Simulation summary

LAK on r2SCAN geometries run on amorphous multicomponent oxide with In, Ga and Zn cations in a mole ratio of 1:4:1, O atom (bonded to 3 Ga; 3.94 Å from the defect) at interstitial H (charge +1; as a hydroxyl; nearest metals Ga at 2.5 Å, Ga at 2.6 Å, Ga at 2.6 Å, Ga at 3.1 Å and Ga at 3.2 Å) (remark: such values missed their lab check; a learned potential made the glass) finished: quadrupole coupling C_Q of ¹⁷O = 4.55 MHz
LAK on r2SCAN geometries run on amorphous multicomponent oxide with In, Ga and Zn cations in a mole ratio of 2:3:1, O atom (bonded to 3 In; 3.09 Å from the defect) at an O vacancy (charge +2; the missing O was bonded to 1 In and 2 Ga; nearest metals In at 1.9 Å, Ga at 2.5 Å, Ga at 2.6 Å, Ga at 3.0 Å and Ga at 3.3 Å) (remark: such values missed their lab check; a learned potential made the glass) finished: quadrupole coupling C_Q of ¹⁷O = -4.44 MHz
DFT-r2SCAN run on amorphous multicomponent oxide with In, Ga and Zn cations in a mole ratio of 1:1:2, O atom (bonded to 2 Ga and 2 Zn at 1.91 to 2.05 Å), melt-quench model no. 7, without defects (remark: such values missed their lab check; a learned potential made the glass) finished: quadrupole coupling C_Q of ¹⁷O = -1.12 MHz, field-gradient asymmetry η = 0.88
LAK on r2SCAN geometries run on amorphous ternary oxide containing gallium and zinc in a mole ratio of 2 to 1, O atom (bonded to 2 Ga and 1 Zn; 3.46 Å from the defect) at an O vacancy with one H 2.8 Å away (charge -1; as H on metal; the missing O was bonded to 2 Ga and 1 Zn; the metals nearest to the vacant site are Ga at 1.5 Å, Ga at 1.5 Å, Zn at 2.6 Å, Ga at 3.5 Å and Zn at 3.5 Å) (remark: such values missed their lab check; a learned potential made the glass; metals trap two of the electrons) finished: quadrupole coupling C_Q of ¹⁷O = 4.88 MHz
LAK on r2SCAN geometries run on amorphous ternary oxide containing indium and gallium in a mole ratio of 1 to 2, O atom (bonded to 4 Ga; 3.60 Å from the defect) at interstitial H (charge +1; as a hydroxyl; nearest metals Ga at 2.3 Å, Ga at 2.7 Å, In at 2.7 Å, Ga at 2.8 Å and Ga at 2.9 Å) (remark: such values missed their lab check; a learned potential made the glass; includes a lasting rearrangement of the glass) finished: quadrupole coupling C_Q of ¹⁷O = -3.52 MHz
LAK on r2SCAN geometries run on InGaZnO4 in a low-density amorphous state at 5.24 g/cm³, O atom (bonded to 1 In, 1 Ga and 1 Zn; 3.37 Å from the defect) at an O vacancy holding one H (charge -1; as H on metal; the missing O was bonded to 1 In, 1 Ga and 1 Zn; nearest metals Ga at 1.5 Å, Zn at 1.7 Å, In at 2.3 Å, Zn at 3.0 Å and Zn at 3.3 Å) (remark: such values missed their lab check; a learned potential made the glass; it may ionize in a larger cell; metals trap two of the electrons, and in HSE06 such forms are almost never as stable as charge +1) finished: quadrupole coupling C_Q of ¹⁷O = 4.40 MHz
HSE06 on r2SCAN geometries run on amorphous ternary oxide containing indium and gallium in a mole ratio of 3 to 1, O atom (bonded to 4 In; 2.75 Å from the defect) at interstitial H (charge +1; as a hydroxyl; nearest metals Ga at 2.4 Å, In at 2.6 Å, In at 2.7 Å, In at 2.8 Å and In at 3.1 Å) (remark: such values missed their lab check; a learned potential made the glass; the sign means little, as η is near 1) finished: quadrupole coupling C_Q of ¹⁷O = 2.66 MHz
DFT-r2SCAN run on amorphous multicomponent oxide with In, Ga and Zn cations in a mole ratio of 1:1:4, O atom (bonded to 1 In, 1 Ga and 1 Zn; 3.03 Å from the defect) at an O vacancy holding two H (charge +2; as one H on metal and a hydroxyl; the missing O was bonded to 1 In, 1 Ga and 2 Zn; nearest metals Ga at 1.9 Å, Zn at 2.0 Å, In at 2.6 Å, Ga at 3.3 Å and Zn at 3.5 Å) (remark: such values missed their lab check; a learned potential made the glass; the structure isn't a minimum in HSE06; the sign means little, as η is near 1) finished: quadrupole coupling C_Q of ¹⁷O = -4.53 MHz, field-gradient asymmetry η = 0.98
HSE06 on r2SCAN geometries run on amorphous multicomponent oxide with In, Ga and Zn cations in a mole ratio of 3:1:1, O atom (bonded to 2 In and 1 Zn; 3.80 Å from the defect) at an O vacancy (charge +2; the missing O was bonded to 2 In and 1 Ga; nearest metals Ga at 1.7 Å, In at 2.1 Å, In at 2.3 Å, In at 3.2 Å and Ga at 3.3 Å) (remark: such values missed their lab check; a learned potential made the glass) finished: quadrupole coupling C_Q of ¹⁷O = 5.33 MHz
DFT-r2SCAN run on amorphous Ga-Zn oxide (Ga:Zn = 5:1), O atom (of a hydroxyl; neighbours Ga at 1.86 Å (which has 4 O), Ga at 2.04 Å (5 O); H at 1.007 Å; 1.01 Å from the defect) at interstitial H (charge +1; as a hydroxyl; nearest metals Ga at 2.3 Å, Ga at 2.5 Å, Zn at 2.6 Å, Ga at 2.6 Å and Zn at 3.1 Å) (remark: such values missed their lab check; a learned potential made the glass) finished: quadrupole coupling C_Q of ¹⁷O = 5.37 MHz, field-gradient asymmetry η = 0.52
HSE06 on r2SCAN geometries run on amorphous ternary oxide containing indium and gallium in a mole ratio of 2 to 1, O atom (bonded to 4 In and 1 Ga; 2.86 Å from the defect) at an O vacancy holding one H (charge +1; as H on metal; the missing O was bonded to 4 In; nearest metals In at 2.0 Å, In at 2.2 Å, In at 2.3 Å, In at 2.6 Å and In at 3.6 Å) (remark: such values missed their lab check; a learned potential made the glass; the sign means little, as η is near 1) finished: quadrupole coupling C_Q of ¹⁷O = 0.70 MHz
HSE06 on r2SCAN geometries run on amorphous In-Ga-Zn oxide (In:Ga:Zn = 4:1:1), O atom (bonded to 3 In and 1 Ga; 3.88 Å from the defect) at an O vacancy with one H 4.1 Å away (charge -1; as H on metal; the missing O was bonded to 3 In and 1 Ga; the metals nearest to the vacant site are In at 1.6 Å, In at 1.7 Å, In at 2.5 Å, In at 3.3 Å and In at 3.4 Å) (remark: such values missed their lab check; a learned potential made the glass; it may ionize in a larger cell; metals trap two of the electrons, and in HSE06 such forms are almost never as stable as charge +1) finished: quadrupole coupling C_Q of ¹⁷O = 4.61 MHz
LAK on r2SCAN geometries run on amorphous ternary oxide containing indium and zinc in a mole ratio of 1 to 5, O atom (neighbours Zn at 1.95 Å (which has 4 O), Zn at 1.98 Å (4 O), In at 2.13 Å (5 O), In at 2.28 Å (5 O); 2.48 Å from the defect) at an O vacancy (charge 0; the missing O was bonded to 2 In and 2 Zn; nearest metals Zn at 1.7 Å, In at 1.9 Å, In at 2.3 Å, Zn at 2.3 Å and Zn at 2.9 Å) (remark: such values missed their lab check; a learned potential made the glass; it may ionize in a larger cell) finished: quadrupole coupling C_Q of ¹⁷O = -1.69 MHz, field-gradient asymmetry η = 0.09
HSE06 on r2SCAN geometries run on amorphous multicomponent oxide with In, Ga and Zn cations in a mole ratio of 1:2:1, O atom (bonded to 1 In, 2 Ga and 1 Zn; 2.82 Å from the defect) at interstitial H (charge -1; as H on metal; nearest metals Zn at 1.6 Å, Zn at 1.8 Å, Zn at 2.9 Å, In at 3.3 Å and Ga at 3.5 Å) (remark: such values missed their lab check; a learned potential made the glass; usually not the lowest form at this charge; includes a lasting rearrangement of the glass) finished: quadrupole coupling C_Q of ¹⁷O = 3.10 MHz
DFT-r2SCAN run on amorphous ternary oxide containing indium and zinc in a mole ratio of 1 to 2, O atom (bonded to 1 In and 2 Zn; 3.76 Å from the defect) at an O vacancy (charge 0; the missing O was bonded to 5 Zn; nearest metals Zn at 1.7 Å, Zn at 1.8 Å, Zn at 2.0 Å, Zn at 2.1 Å and Zn at 2.5 Å) (remark: such values missed their lab check; a learned potential made the glass; it may ionize in a larger cell) finished: quadrupole coupling C_Q of ¹⁷O = 4.15 MHz, field-gradient asymmetry η = 0.72
HSE06 on r2SCAN geometries run on amorphous Ga-Zn oxide (Ga:Zn = 1:1), O atom (bonded to 2 Ga and 1 Zn; 3.36 Å from the defect) at interstitial H (charge +1; as a hydroxyl; nearest metals Zn at 2.3 Å, Ga at 2.3 Å, Zn at 2.4 Å, Ga at 2.6 Å and Ga at 2.6 Å) (remark: such values missed their lab check; a learned potential made the glass) finished: quadrupole coupling C_Q of ¹⁷O = 4.90 MHz
DFT-r2SCAN run on amorphous ternary oxide containing indium and zinc in a mole ratio of 5 to 1, O atom (bonded to 4 In at 2.07 to 2.40 Å), melt-quench model no. 5, without defects (remark: such values missed their lab check; a learned potential made the glass) finished: quadrupole coupling C_Q of ¹⁷O = 1.93 MHz, field-gradient asymmetry η = 0.75
HSE06 on r2SCAN geometries run on amorphous In-Ga-Zn oxide (In:Ga:Zn = 10:1:1), O atom (bonded to 2 In and 1 Zn; 3.77 Å from the defect) at an O vacancy holding two H (charge +2; as one H on metal and a hydroxyl; the missing O was bonded to 2 In and 1 Ga; nearest metals Ga at 1.8 Å, In at 2.0 Å, In at 2.3 Å, In at 3.2 Å and In at 3.5 Å) (remark: such values missed their lab check; a learned potential made the glass) finished: quadrupole coupling C_Q of ¹⁷O = 4.23 MHz
LAK on r2SCAN geometries run on amorphous ternary oxide containing indium and gallium in a mole ratio of 1 to 1, O atom (bonded to 1 In and 2 Ga; 3.49 Å from the defect) at interstitial H (charge +1; as a hydroxyl; nearest metals Ga at 2.5 Å, In at 2.7 Å, In at 2.7 Å, Ga at 2.8 Å and In at 3.1 Å) (remark: such values missed their lab check; a learned potential made the glass) finished: quadrupole coupling C_Q of ¹⁷O = 4.29 MHz
DFT-r2SCAN run on amorphous multicomponent oxide with In, Ga and Zn cations in a mole ratio of 2:1:2, O atom (bonded to 4 In at 2.19 to 2.41 Å), melt-quench model no. 5, without defects (remark: such values missed their lab check; a learned potential made the glass) finished: quadrupole coupling C_Q of ¹⁷O = -2.60 MHz, field-gradient asymmetry η = 0.59
DFT-r2SCAN run on amorphous ternary oxide containing indium and gallium in a mole ratio of 1 to 5, O atom (bonded to 1 In and 2 Ga at 1.83 to 2.21 Å), melt-quench model no. 4, without defects (remark: such values missed their lab check; a learned potential made the glass) finished: quadrupole coupling C_Q of ¹⁷O = -4.34 MHz, field-gradient asymmetry η = 0.80
DFT-r2SCAN run on amorphous In-Zn oxide (In:Zn = 2:1), O atom (bonded to 3 In and 1 Zn; 2.72 Å from the defect) at an O vacancy holding one H (charge +1; as H on metal; the missing O was bonded to 2 In and 2 Zn; nearest metals Zn at 1.8 Å, Zn at 2.0 Å, In at 2.1 Å, In at 3.0 Å and In at 3.7 Å) (remark: such values missed their lab check; a learned potential made the glass; includes a lasting rearrangement of the glass) finished: quadrupole coupling C_Q of ¹⁷O = 2.93 MHz, field-gradient asymmetry η = 0.13
HSE06 on r2SCAN geometries run on amorphous multicomponent oxide with In, Ga and Zn cations in a mole ratio of 2:1:1, O atom (bonded to 2 In and 1 Ga; 2.61 Å from the defect) at interstitial H (charge -1; as H on metal; nearest metals In at 1.8 Å, In at 2.1 Å, In at 2.8 Å, Ga at 3.1 Å and In at 3.2 Å) (remark: such values missed their lab check; a learned potential made the glass; usually not the lowest form at this charge) finished: quadrupole coupling C_Q of ¹⁷O = 5.20 MHz
DFT-r2SCAN run on amorphous Ga-Zn oxide (Ga:Zn = 1:2), O atom (bonded to 4 Zn at 1.90 to 1.98 Å), defect-free, quenched sample 7 (remark: such values missed their lab check; a learned potential made the glass) finished: quadrupole coupling C_Q of ¹⁷O = 1.87 MHz, field-gradient asymmetry η = 0.65
HSE06 on r2SCAN geometries run on glassy Ga2O3, O atom (bonded to 3 Ga at 1.87 to 1.93 Å) (the 2nd highest in coupling of 3 such), melt-quench model no. 8, without defects (remark: such values missed their lab check; a learned potential made the glass) finished: quadrupole coupling C_Q of ¹⁷O = 3.75 MHz
LAK on r2SCAN geometries run on amorphous multicomponent oxide with In, Ga and Zn cations in a mole ratio of 2:1:3, O atom (bonded to 2 Ga and 2 Zn; 2.57 Å from the defect) at an O vacancy (charge +2; the missing O was bonded to 1 In, 1 Ga and 2 Zn; nearest metals Zn at 2.1 Å, Zn at 2.3 Å, In at 2.4 Å, Ga at 2.4 Å and Zn at 3.3 Å) (remark: such values missed their lab check; a learned potential made the glass) finished: quadrupole coupling C_Q of ¹⁷O = -3.25 MHz
LAK on r2SCAN geometries run on amorphous In2O3, O atom (bonded to 3 In; 2.21 Å from the defect) at an O vacancy holding one H (charge +1; as H on metal; the missing O was bonded to 3 In; nearest metals In at 2.1 Å, In at 2.2 Å, In at 2.3 Å, In at 3.1 Å and In at 3.2 Å) (remark: such values missed their lab check; a learned potential made the glass) finished: quadrupole coupling C_Q of ¹⁷O = 4.54 MHz
HSE06 on r2SCAN geometries run on amorphous Ga-Zn oxide (Ga:Zn = 1:5), O atom (bonded to 1 Ga and 2 Zn; 3.08 Å from the defect) at an O vacancy holding one H (charge -1; as H on metal; the missing O was bonded to 1 Ga and 3 Zn; nearest metals Ga at 1.7 Å, Zn at 1.8 Å, Zn at 2.3 Å, Zn at 2.6 Å and Zn at 3.1 Å) (remark: such values missed their lab check; a learned potential made the glass; it may ionize in a larger cell; metals trap two of the electrons, and in HSE06 such forms are almost never as stable as charge +1) finished: quadrupole coupling C_Q of ¹⁷O = -5.53 MHz
LAK on r2SCAN geometries run on amorphous In-Ga-Zn oxide (In:Ga:Zn = 1:3:2), O atom (neighbours Ga at 1.84 Å (which has 4 O), Zn at 1.90 Å (4 O), Zn at 1.91 Å (4 O); 3.25 Å from the defect) at an O vacancy (charge 0; the missing O was bonded to 2 In and 1 Ga; nearest metals In at 1.3 Å, In at 1.8 Å, Ga at 2.9 Å, Zn at 3.3 Å and Zn at 3.5 Å) (remark: such values missed their lab check; a learned potential made the glass) finished: quadrupole coupling C_Q of ¹⁷O = 3.44 MHz, field-gradient asymmetry η = 0.64
DFT-r2SCAN run on amorphous multicomponent oxide with In, Ga and Zn cations in a mole ratio of 1:3:6, O atom (bonded to 1 In and 3 Zn; to 1 In and 2 Zn without the defect; 2.55 Å from the defect) at an O vacancy holding one H (charge -1; as H on metal; the missing O was bonded to 1 In, 1 Ga and 2 Zn; nearest metals Zn at 1.5 Å, Ga at 1.7 Å, Zn at 2.0 Å, In at 2.6 Å and Ga at 3.5 Å) (remark: such values missed their lab check; a learned potential made the glass; metals trap two of the electrons, and in HSE06 such forms are almost never as stable as charge +1) finished: quadrupole coupling C_Q of ¹⁷O = 4.51 MHz, field-gradient asymmetry η = 0.26
LAK on r2SCAN geometries run on amorphous multicomponent oxide with In, Ga and Zn cations in a mole ratio of 5:1:6, O atom (bonded to 2 In and 2 Zn; 3.56 Å from the defect) at interstitial H (charge +1; as a hydroxyl; nearest metals Ga at 2.4 Å, In at 2.6 Å, Zn at 2.9 Å, In at 3.1 Å and In at 3.2 Å) (remark: such values missed their lab check; a learned potential made the glass) finished: quadrupole coupling C_Q of ¹⁷O = -2.67 MHz
DFT-r2SCAN run on amorphous multicomponent oxide with In, Ga and Zn cations in a mole ratio of 3:2:1, O atom (bonded to 3 In; 2.82 Å from the defect) at an O vacancy holding one H (charge -1; as H on metal; the missing O was bonded to 4 In; nearest metals In at 1.9 Å, In at 2.1 Å, In at 2.4 Å, In at 2.9 Å and Ga at 3.5 Å) (remark: such values missed their lab check; a learned potential made the glass; it may ionize in a larger cell; metals trap two of the electrons, and in HSE06 such forms are almost never as stable as charge +1) finished: quadrupole coupling C_Q of ¹⁷O = 4.24 MHz, field-gradient asymmetry η = 0.42